Simulation summary

ordered Mg₀.₅Hg₀.₅S [I4̄2d] by DFT-r2SCAN → ΔEf -0.94 eV per atom
TaCo₂B₄ [Immm] by DFT-r2SCAN → room-temperature resistivity 8.2 μΩ·cm